Simulation summary

According to TASK, Pr2HfN2S2 (space group I4/mmm) has a DOS within ~0.2 eV of E_F of 1.661 states/eV per atom, an electron spin polarization in an energy window around E_F of 100 % and a maximum site-projected spin moment of 1.901 μ_B.
At the DFT-HSE06 level, LiAgCrO4 (space group I-4) (+3.6% uniaxial strain along [001], other dimensions held) shows a calculated bandgap energy of 3.3 eV.
According to DFT-PBEsol, Ba2CoPO6 (space group Fm-3m) (spins alternating (001) planes) has a volume of 12 Å3/atom.
At the r²SCAN+rVV10 level, IrGa4Al (space group I4/mcm) shows a volume of 16 Å3/atom.
At the DFT-PBEsol level, Pd2Au3AgIn3 (space group P-62m) shows an enthalpy of formation of -0.2 eV atom⁻¹.
According to DFT-PBEsol, CuZnSi2O6 (space group P3m1) has an optical reflectance for 589 nm light of 13.31 %, a RI at 589 nm of 1.904, an imaginary refractive index (589 nm) of 0.594, a RI at 193 nm of 1.892 and an imaginary refractive index (193 nm) of 0.463.
At the DFT-PBEsol level, Ga4Al3NSb6 (space group R3m) shows a calculated bandgap energy of 0.0 eV.
According to SevenNet-l3i5 (machine-learned potential), Cs2TeO2F4 (space group I4/mmm) (remark: without LO-TO splitting) has an ω_max(Γ) of 789 cm⁻¹.
According to TM, Zr2Cr2CN3 (space group Imm2) (spins ferromagnetic) has a DOS within ~0.4 eV of E_F of 0.476 states/eV per atom, an electron spin polarization in an energy window around E_F of 1.80 % and a maximum site-projected spin moment of 0.709 μ_B.
According to MACE-MPA-0 (machine-learned potential), Sn3Se4 (space group C2/m) (-1% biaxial strain in the (001) plane) has a volume of 29 Å3/atom.
At the DFT-PBEsol level, In3As2Sb (space group Immm) (+2% biaxial strain in the (001) plane) shows a volume of 25 Å3/atom.
At the PET-OMat-S (machine-learned potential) level, Mn6NiAl (space group Pm-3) shows an enthalpy of formation of -0.1 eV atom⁻¹.
At the optB88-vdW level, Sr3As2 (space group R-3c) shows an enthalpy of formation of -1.3 eV atom⁻¹. Experimentally, Sr3As2 (phase not stated) has a formation enthalpy of -147.3 kcal/mol (298 K).
According to DFT (LDA), Co3Pt5 (space group P4/mmm) (remark: doubtful) has a magnetocrystalline anisotropy energy (MAE, easy axis positive) of 0.032 meV per atom and a uniaxial magnetocrystalline anisotropy constant K_u (positive for easy axis) of 0.388 MJ/m³.
According to HISS, HfTiNbSn (space group P4mm) has a DOS within ~0.2 eV of E_F of 0.421 states/eV per atom and a mean carrier speed at the Fermi energy of 5.398 10⁵ m/s.
At the TASK level, AlGaTeSSe (space group Pc) shows a calculated minimum direct energy gap of 2.911 eV.
According to PET-OMat-S (machine-learned potential), monoclinic BaBiO3 (space group C2/m) (-3% uniaxial strain along [001]) has an energy relative to the unstrained structure of 7.101 meV per atom and a uniaxial tensile stress (negative in compression) of -4.308 GPa.
At the PET-OMat-S (machine-learned potential) level, Ga2Al3P5 (space group R3m) shows an enthalpy of formation of -0.5 eV atom⁻¹.
At the TPSS level, Sr4N2BrI (space group R-3m) (remark: doubtful: it includes the strain energy of another functional's geometry) shows an enthalpy of formation of -1.3 eV atom⁻¹.
At the SevenNet-l3i5 (machine-learned potential) level, Y8Ni (space group P-62m) shows a volume of 30 Å3/atom.
At the DFT-r2SCAN level, BaCuSeF (space group P4/nmm) shows a hole effective mass m_h* harmonically averaged over directions of 0.814 m_0.
At the DFT-HSE06 level, Al2ZnSnN4 (space group Pm) (on the lattice of Sc2ZnSnN4) shows an electron band mass of 0.17 m_0.
According to DFT-HSE06, Au5Pd (space group P4/mmm) has a volume of 17 Å3/atom.
According to optPBE-vdW, MgZrPt4Ga2 (space group Amm2) has a calculated bandgap energy of 0.0 eV.